First-principles data

Task: estimate the r²SCAN result for the AuAl(100) surface (P2_1/m) (terminated by Al over Au).
Answer: specific surface energy 1.24 J m⁻²

Q: What does r2SCAN with HSE06 band edges give for a Cu monovacancy (VCu) in 3R-copper scandium oxide (in the growth that favours it most)?
A: The formation energy with the Fermi level at midgap is 0.27 eV.

Task: estimate the HSE result for the strontium germanate(100) surface (P2_1/c) (terminated by O over Sr, from the bulk band edges).
Answer: ionization energy 6.04 eV

Q: What does r²SCAN give for the Ca2PdGe3(11-20) surface (P6/mmm) (terminated by CaPdGe over CaGe2 and, on the other side, terminated by CaGe2 over CaPdGe)?
A: The surface energy averaged over both terminations is 1.13 J m⁻² and the average tensile surface stress (τ_11 + τ_22)/2 is 0.7 N/m.

Task: estimate the HSE result for the Tm6ReO12(21-34) surface (R-3) (terminated by Tm6ReO12 over Tm6ReO12, from the bulk band edges) (remark: 4f levels left out).
Answer: ionization energy 5.04 eV

Task: estimate the r2SCAN with HSE06 band edges result for substitutional C on the N site (CN) in Sr2BN2F (Pnma) (site 4c at 0.15 0.25 0.93).
Answer: ZPL of the conduction-band-to-defect transition (initial charge state 0) 2.08 eV, relaxation energy for electron capture in charge state 0 0.66 eV, mean phonon energy E_ph for capture of an electron by the 0 charge state 75 meV, lower bound on the Huang–Rhys factor S for electron capture in charge state 0 8.7, classical electron capture barrier ΔE_b (initial charge 0) 0.78 eV and PL peak position for radiative electron capture by the 0 charge state 1.43 eV

Task: estimate the r2SCAN with HSE06 band edges result for substitutional F on the Se site (FSe) in Li2ZnSnSe4 (Pc) (site 2a at 0.38 0.33 0.25, in the growth that favours it most) (remark: further charges may be stable).
Answer: formation energy at the VBM for charge state +1 0.48 eV, formation energy at the VBM for charge state 0 1.88 eV and formation energy at the VBM for charge state -1 3.18 eV

Task: estimate the r²SCAN result for the Sc3Fe2Si3(010) surface (Cmcm) (terminated by 2 Sc over 2 Si).
Answer: specific surface energy 1.32 J m⁻²

Task: estimate the r²SCAN result for the Cs2LiCo(CN)6(110) surface (Fm-3m) (terminated by 2 N over 2 C).
Answer: shift of the outer N atoms toward the vacuum, relative to the slab midplane -0.07 Å

Task: estimate the r2SCAN+rVV10 result for a disordered solid solution of In0.756Al0.244As (F-43m).
Answer: ΔE_mix 7.7 meV per atom, symmetric Margules parameter W 0.083 eV per shared site, mass per unit volume 5.24 g/cm^3 and excess volume over the linear Vegard interpolation between end members -0.3 %

Q: What does HSE give for the LaMoO4(110) surface (Cmcm) (terminated by 2 O over Mo, from the bulk band edges)?
A: The conduction band minimum below the vacuum level is 3.42 eV.

Task: estimate the r2SCAN+U result for the Cs2KCoF6(001) surface (Immm) (terminated by F over 2 Cs, from the bulk band edges).
Answer: conduction band minimum below the vacuum level 3.84 eV

Task: estimate the r2SCAN+U result for the NiGa2SnO6(11-20) surface (R3) (terminated by O over O, O and NiGa2Sn, from the bulk band edges).
Answer: ionization energy 7.76 eV

Task: estimate the r2SCAN+rVV10 with HSE06 band edges result for a substitutional Sm impurity at the Al site in wurtzite aluminium antimonide (remark: 4f levels left out).
Answer: (1-/0) charge transition level above the VBM 1.50 eV and (1-/0) charge transition level below the CBM 0.14 eV

Q: What does r2SCAN+rVV10 give for ErSCl (Pmmn) (remark: 4f levels left out)?
A: The E_exfol is 14.7 meV/Å², the energy of exfoliation is 51 meV per atom, the monolayer ionization potential is 7.13 eV, the depth of the monolayer conduction band minimum below the vacuum level is 3.67 eV and the layer height h from lowest to highest nucleus is 5.77 Å.

Task: estimate the r2SCAN+rVV10 result for the CsPO2S(010) surface (P-1) (terminated by S over Cs).
Answer: direction-averaged surface stress (tensile positive) 0.2 N/m

Q: What does r²SCAN give for the ErMoB4(010) surface (Pbam) (terminated by B over B and Er) (remark: 4f levels left out)?
A: The direction-averaged surface stress (tensile positive) is -0.4 N/m.

Task: estimate the r2SCAN+rVV10 result for a disordered solid solution of WS1.25Se0.75 (P6_3/mmc).
Answer: cell volume per atom 19.1 Å³ per atom

Q: What does HSE give for the Ga–vacancy complex (GaIn–VIn) in bixbyite indium oxide (Ia-3) (remark: Ga_In–v_In(+2) can rearrange into a lower defect; the host may rearrange around Ga_In–v_In(+2); the host may rearrange around Ga_In–v_In(+1))?
A: The (1+/2+) charge transition level above the VBM is 0.55 eV and the (1+/2+) charge transition level below the CBM is 2.05 eV.

Q: What does r2SCAN+U give for the (20-1) surface plane of mawbyite (PbFe2(AsO4)2(OH)2) (terminated by a half-occupied layer of PbFe2 over 2 O, from the bulk band edges)?
A: The conduction band minimum below the vacuum level is 5.03 eV.

Task: estimate the r2SCAN+U result for the vanadium dioxide(010) surface (Pca2_1) (terminated by O over V, O and O).
Answer: sphere-integrated magnetisation of the outermost vanadium atoms 0.73 μ_B

Q: What does r2SCAN+rVV10 give for the BaPd2SnBi(100) surface (P2_1/m) (terminated by Sn over Pd)?
A: The direction-averaged surface stress (tensile positive) is 1.1 N/m.

Task: estimate the HSE result for a Dy-on-Nb antisite (DyNb) in scheelite-type dysprosium niobate (remark: 4f levels left out).
Answer: (2+/3+) charge transition level above the VBM 0.30 eV, (2+/3+) charge transition level below the CBM 5.16 eV, (2-/2+) charge transition level above the VBM 1.25 eV and (2-/2+) charge transition level below the CBM 4.21 eV

Task: estimate the r²SCAN result for the LaRuBN(110) surface (P4/nmm) (terminated by a half-occupied layer of LaBN over Ru).
Answer: specific surface energy 1.34 J m⁻²